DFT results

| Crystal | System | Theory | Remark | Bader charge on the attacked Ga atom [e] | Bader charge of the leaving oxygen [e] |
|---|---|---|---|---|---|
| vitreous InGaZnO4 | reaction Ga-O + HCl → Ga-Cl + H-O of one molecule with one Ga-O bond, at one 1.87 Å bond picked as typical, with the attacked Ga bonded to 5 O, and the leaving O to 1 Ga, 2 Zn and 1 In at angles of 103°, 106° and 131° to the bond, before the molecule comes | r2SCAN+rVV10 | a learned potential made the glass | 1.92 | -1.30 |